Simulation summary

According to r2SCAN ΔSCF on r2SCAN+rVV10 geometries, a C atom (in C4H10AlO; bonded to 3 H and C; one of 2 alike) of the adsorbed product of the step O-H* + AlMe2(OiPr) → O-AlMe(OiPr)* + CH4 on hydroxylated (0001) surface of α-Al2O3 with a bridging OH density of 15.3 nm⁻² (θ = 0.73 nm⁻²) (remark: its lab check passed, but had no case like this; the product may have lower forms) has a core-level C 1s binding energy (from the vacuum level of the adsorbate-free surface, calibrated to one measured line) of 288.99 eV.
According to r2SCAN ΔSCF on r2SCAN+rVV10 geometries, a C atom (in CH3; bonded to 3 H, and to 3 Ru of the surface; one of 2 alike) of reacted GaMe3 (split into CH3Ga (on Ru) and 2 × CH3 (on Ru)) on clean (0001) surface of ruthenium (θ = 0.99 nm⁻²) (remark: its lab check passed, but had no case like this; other products may be lower) has a core-level C 1s binding energy (from the Fermi level, calibrated to one measured line) of 284.15 eV.
According to PBEsol ΔSCF on r2SCAN+rVV10 geometries, a C atom (in C5HF6O2; bonded to 3 F and C; C-F 1.33 to 1.35 Å, C-C 1.52 Å) of reacted hexafluoroacetylacetone (enol) (split into C5HF6O2 (on Si) and H (on O)) on dehydrated amorphous SiO2 with strained, exposed Si sites and 1.4 free OH/nm² (θ = 0.69 nm⁻²) (remark: its lab check passed, but had no case like this; one small patch, and a learned potential made the glass; the surface is metastable, as it has a lower form; other products may be lower) has a core-level C 1s binding energy (from the vacuum level of the adsorbate-free surface, calibrated to one measured line) of 298.20 eV.
According to PBEsol ΔSCF on r2SCAN+rVV10 geometries, a C atom (bonded to 3 C and Ru; one of 2 alike) of intact adsorbed Ru(EtCp)2 on clean (110) surface of molybdenum (θ = 0.89 nm⁻²) (remark: its lab check passed, but had no case like this; partly dissociated, with a bond stretched by over 18%) has a core-level C 1s binding energy (from the Fermi level, calibrated to one measured line) of 284.58 eV.